DFT results

formula & symmetry & system & lab value & functional & remark & result \\
\hline
α-cristobalite SiO2 & P41212 & - & bulk modulus 16.4 GPa (α-cristobalite, 298 K, adiabatic) & DFT (PBE) & - & incompressibility 16 GPa \\
In2GaBi3S9 (indium gallium bismuth sulfide) & - & 2D form & - & DFT (PBEsol) & doubtful & IP 6.08 eV \\
TiNbRu4PtAl3 & Amm2 & - & - & DFT (PBEsol) & - & E_form -0.69 eV/atom \\
KLaFeTaO6 & F-43m & - & - & SCAN & doubtful: it includes the strain energy of another functional's geometry & E_form -2.70 eV/atom \\
Sr2ScTe3F & I4mm & pressure: 3 GPa & - & r2SCAN meta-GGA & - & theoretical band-gap energy 0.99 eV \\
InGaAlP3 (indium gallium aluminum phosphide) & P3m1 & +2% biaxial strain parallel to (0001) & - & GW (G₀W₀@PBE) & - & theoretical direct gap E_g,dir 1.740 eV \\
SiMoO5 & Amm2 & - & - & DFT (PBEsol) & - & ρ_calc 4.305 g cm⁻³; average nearest-neighbor distance ⟨d_NN⟩ 1.803 Å; a-axis lattice constant 3.628 Å; unit-cell edge length b 3.620 Å; c-axis lattice parameter 11.98 Å; mean distance between the silicon site and the 5 closest atoms 1.812 Å \\
FePd2PtNi4 & P4mm & +1.5% uniaxial strain along [001] & - & DFT (PBE) & - & net magnetic moment μ 0.82 μB/atom \\
Li2GeWS6 & R3 & - & - & DFT (PBEsol) & - & E_form -0.63 eV/atom \\
CuAu-I ordered InGaAs2 & P-4m2 & - & - & DFT (PBEsol) & - & E_form -0.25 eV/atom \\
NaVSi2O6 & C2/c & - & - & PBE+U & - & E_form -2.95 eV/atom \\
intermetallic Fe3Pt4Ni5 & Pmmm & uniaxially strained by +2.4% along [001] & - & EAM (force field) & - & E(ε) − E(0) 1.827 meV atom⁻¹; uniaxial stress (tension positive) 2.143 GPa \\